Computed values

Compound, Symmetry, Functional, Result
MoRu2Zn, "P4/mmm, #123", r2SCAN meta-GGA, "optical dielectric constant (real part, 633 nm) 15; optical dielectric constant (imaginary part, 633 nm) 34"
Rb4TlBr5, "I4/m, #87", HSE06 hybrid DFT, computed minimum vertical gap between the valence and conduction bands 4.65 eV; computed energy gap including spin-orbit interaction 4.20 eV; computed lowest direct bandgap including spin-orbit interaction 4.20 eV